vacant Ga site near the interface of Al$_{2}$O$_{3}$ on a GaAs(001) substrate with Ga termination, 9.0 Å into the GaAs from interface 2, the lower cation-terminated (001) face of GaAs against Al2O3, at a site bonded to 4 As | TASK (remark: one site in one model; the same calculation in HSE06 missed its lab check) | transition level above valence band of GaAs (-2/-3) 0.70 eV